Simulation summary

compound	space group	case	method	result
NbAu2	I4/mmm	Zr substituting for Nb, 1 in 9	r2SCAN+D3(BJ)-ATM	D(E) averaged from about 0.4 eV below to about 0.4 eV above E_F 0.629 states/eV per atom
Ba2Sr4Bi3O2	I4/mmm	-	MACE-MPA-0 (machine-learned potential)	Voigt–Reuss–Hill shear modulus 19.63 GPa; Young's modulus E in the Hill approximation 48.03 GPa; elastic stiffness coefficient c11 51.57 GPa; elastic stiffness coefficient c12 22.44 GPa; elastic stiffness coefficient c13 14.34 GPa; elastic stiffness coefficient c33 54.91 GPa
SrMg5In2	Immm	Sn substituting for In, 1 in 6	HISS	D(E) averaged from about 0.4 eV below to about 0.4 eV above E_F 0.307 states/eV per atom
SrNiCuSi	P-6m2	(11-20) facet, 10.1 Å thick film	HISS	calculated electronic band gap 0.00 eV